Calculated properties

When orthorhombic NbV3S8 (space group Imm2) is calculated with rVV10, the average volume per atom is 18.2 Å³ per atom.
When the tetragonal MnRu5Ga4(110) surface (space group P4/mmm) (thickness t = 8.4 Å) is calculated with PET-OMat-S (machine-learned potential), the γ_surf is 1.74 J m⁻².
We ran DFT-r2SCAN on rhombohedral ordered Ga0.4Al0.6As0.4Sb0.6 (space group R3m) and found that its enthalpy of formation is -0.33 eV atom⁻¹.
When a two-dimensional (2D) nanosheet of monoclinic ordered InSe0.75S0.25 (space group P2/m) (thickness 1 layer) is calculated with r2SCAN+D3(BJ), the cleavage energy is 0.26 J m⁻².
When a neutral Sc monovacancy in tetragonal Sc2CoSi2 (space group P4/mbm) (30-atom supercell, referenced to the pure elements) is calculated with SevenNet-0 (machine-learned potential), the energy of formation is 2.91 eV.
When a neutral Br monovacancy in orthorhombic TaCl3Br (space group Immm) (30-atom supercell, referenced to the pure elements) is calculated with HSE06+D3(BJ) (remark: doubtful: it includes the strain energy of another functional's geometry), the energy of formation is 4.16 eV.
When the trigonal BeZnTe2(11-20) surface (space group P3m1) (thickness t = 6.2 Å) is calculated with r2SCAN+rVV10, the γ_surf is 0.44 J m⁻².
When a neutral Pt-on-Rh antisite in RhPtPdSn (space group Pmmm) (32-atom cell, from the pure elements) is calculated with PET-OMAD-S (machine-learned potential), the energy of formation is -0.23 eV.
We ran DFT-PBEsol on rhombohedral TiHf2NbC4 (space group R3m) and found that its DOS near E_F (about ±0.4 eV) is 0.233 states/eV per atom.
We ran DFT-r2SCAN on the (11-20) surface of TaTi2C3 (space group P-3m1) (9.2 Å film) and found that its DOS near E_F (about ±0.2 eV) is 0.366 states/eV per atom.
When monoclinic Zr2PdNiGe4 (space group Pm) is calculated with DFT-r2SCAN, the a is 5.517 Å, the lattice parameter b is 3.991 Å and the c is 6.188 Å.
We ran DFT-r2SCAN on the monoclinic MnCoPt2Ni2(001) surface (space group P2/m) (thickness t = 12.7 Å) and found that its net magnetization is 1.35 Bohr magnetons per atom.
When triclinic AsP3 (space group P-1) is calculated with rVV10, the average volume per atom is 21.6 Å³ per atom.
We ran r2SCAN+SOC on Bi substituting for Ta in L12 TaIr3 (space group Pm-3m) (1 in 8) and found that its substitution energy is 4.88 eV.
We ran r2SCAN+SOC on the (110) surface of La8Ag2Al (space group C2/m) (9.8 Å film) and found that its E_vac − E_F is 2.70 eV.
When the tetragonal Hf4NiSn(101) surface (space group P4/mcc) (thickness t = 4.2 Å) is calculated with r2SCAN+rVV10, the γ_surf is 1.91 J m⁻².
We ran DFT-HSE06 on the tetragonal Cu2ZrF8(101) surface (space group I422) (thickness t = 9.4 Å) (remark: doubtful: two programs disagree under PBEsol) and found that its computed bandgap is 4.90 eV.
When a neutral Rh monovacancy (next to 8 Rh and 4 Sn) in tetragonal WRh6Sn (space group P4/mmm) (32-atom supercell, referenced to the pure elements) is calculated with DFT-PBEsol, the energy of formation is 1.38 eV.
When Cu substituting for Co in CrCoPt2 (space group P4/mmm) (1 in 8) is calculated with SCAN+rVV10, the DOS near E_F (about ±0.4 eV) is 0.777 states/eV per atom, the spin polarization near E_F is 20.15 %, the total magnetic moment per cell is 40.02 Bohr magnetons and the highest spin moment of any atom is 3.103 Bohr magnetons.
We ran SCAN+rVV10 on Ga on the Zn site in rhombohedral Mg5Zn (space group R32) (1/8 substitution) and found that its DOS near E_F (about ±0.4 eV) is 0.321 states/eV per atom.
We ran DFT-HSE06 on hexagonal ZrTiSn (space group P-62m) and found that its DOS near E_F (about ±0.4 eV) is 0.502 states/eV per atom.
We ran PBEsol+DMFT on cubic LiNbIrAl (space group F-43m) and found that its maximum long-time d-shell magnetic moment in the paramagnetic phase is 0.000 Bohr magnetons and its maximum equal-time d-shell moment is 1.722 Bohr magnetons.
We ran DFT-PBEsol on a (110)-cut slab of MgAgBi (thickness ≈ 12 Å, Cu substituted for the outermost Ag) (remark: doubtful) and found that its E_vac − E_F is 4.08 eV.
We ran HSEsol on the trigonal Y2ScN3(11-20) surface (space group P-3m1) (thickness t = 6.7 Å) and found that its computed bandgap is 2.00 eV.